Simulation summary

parallel bilayer of GaSe-type AlTe on InSe in AbbA BccB stacking, bottom-up stacking notation, uppercase anions, strained into a commensurate 1×1 cell; rev-vdW-DF2 (remark: not checked against measurements); Δφ (electrostatic potential in vacuum, above minus below) 151.2 mV; interlayer shear mode of rigid layers 13.3 cm^-1; rigid-layer breathing mode frequency 24.1 cm^-1
bilayer of MoSSe (S-Mo-Se from the bottom) on WSe2 in AbA AcA stacking, bottom-up stacking notation, uppercase anions, strained into a commensurate 1×1 cell; rev-vdW-DF2 (remark: not checked against measurements); Δφ (electrostatic potential in vacuum, above minus below) 653.3 mV
untwisted double-layer MoS₂ with staggered AbA BcB stacking order, under +4% biaxial strain, stacking listed bottom to top, anions in uppercase; HSE06-D3(BJ) on r2SCAN+rVV10 geometries (remark: not checked against measurements); Δφ (electrostatic potential in vacuum, above minus below) -60.9 mV
a parallel bilayer of PtS2 on GaS in AbbA CaB stacking, sites lettered from the bottom, anions in capitals, strained to a common lattice; rev-vdW-DF2 (remark: not checked against measurements); Δφ (electrostatic potential in vacuum, above minus below) -108.6 mV; interlayer shear mode of rigid layers 17.1 cm^-1; rigid-layer breathing mode frequency 30.1 cm^-1
bilayer of α-In2Se3-type Ga2Se3 (fourfold side down) in AbBcA AcCbA stacking, stacking notation starts at the bottom, capitals mark anions; rev-vdW-DF2 (remark: not checked against measurements; rough, as the gap is nearly or fully closed); Δφ (electrostatic potential in vacuum, above minus below) -1945.1 mV
4-layer stack of H-MoTe2 in AbA CaC AcA CbC stacking, stacking notation starts at the bottom, capitals mark anions; HSE06-D3(BJ) on r2SCAN+rVV10 geometries (remark: not checked against measurements); Δφ (electrostatic potential in vacuum, above minus below) 0.1 mV; out-of-plane polarization P_2D (positive upward) 0.001 pC/m
untwisted double-layer WSe₂ with staggered AbA BcB stacking order, compressive normal stress of 8 GPa across the layers, letters run bottom to top, capital letters denote anions; HSE06-D3(BJ) on r2SCAN+rVV10 geometries (remark: not checked against measurements); Δφ (electrostatic potential in vacuum, above minus below) -127.6 mV
antiparallel bilayer of MoSe2 on WSe2 in AbA AcA stacking, bottom-up stacking notation, uppercase anions, strained into a commensurate 1×1 cell; HSE06-D3(BJ) on r2SCAN+rVV10 geometries (remark: not checked against measurements); Δφ (electrostatic potential in vacuum, above minus below) -10.8 mV